Simulation summary

Calculations on holes in tetragonal Cs2MgH4 (#139) with HSE06 with spin–orbit coupling yield a (S²σ/τ)_max at room temperature of 25 ×10¹⁰ W/(m K² s), a (S²σ/τ)_max at T = 600 K of 48 ×10¹⁰ W/(m K² s) and a (S²σ/τ)_max at T = 900 K of 63 ×10¹⁰ W/(m K² s).
Calculations on electrons in monoclinic PbZrO3 (#8) with r²SCAN with spin–orbit coupling yield a (S²σ/τ)_max at room temperature of 2.7 ×10¹⁰ W/(m K² s), a (S²σ/τ)_max at T = 600 K of 9.1 ×10¹⁰ W/(m K² s) and a (S²σ/τ)_max at T = 900 K of 20 ×10¹⁰ W/(m K² s).